| Crystal | Case | Theory | Remark | Result |
|---|---|---|---|---|
| H–Si(110) (one Si–H bond per top-layer atom) | Cl atom (in Cl2HMoO2; bonded to Mo; one of 2 alike) of reacted MoO2Cl2 (turned into Cl2HMoO2 (with H from the slab, on Si)), coverage 0.80 per nm² | r2SCAN ΔSCF on r2SCAN+rVV10 geometries | not checked against measurements; other products may be lower; less sure, as electrons probably drifted into a level that the hole pulls down; a charge-transfer final state, so the main line may lie higher | E_B(Cl 2p3/2) − E_B(Cl 2p3/2, Cl bonded to Mo in MoO2Cl2 gas) -3.33 eV; Cl 2p3/2 core-level shift minus its initial-state part, relative to Cl bonded to Mo in gas-phase MoO2Cl2 -2.08 eV |
| hydroxyl-terminated α-Al2O3(0001) at a bridging OH coverage of 15.3 nm⁻² | Cl atom (in Cl5Si2; bonded to Si; accepting an H bond from O; Cl-Si 2.10 Å; one of 2 alike) of the adsorbed product of the step O-H* + Si2Cl6 → O-Si(SiCl3)Cl2* + HCl (SiCl3 = trichlorosilyl), coverage 0.73 per nm² | HSE06 ΔSCF on r2SCAN+rVV10 geometries | not checked against measurements; the product may have lower forms | E_B(Cl 2p3/2) − E_B(Cl 2p3/2, Cl bonded to Si in Si2Cl6 gas) -3.16 eV |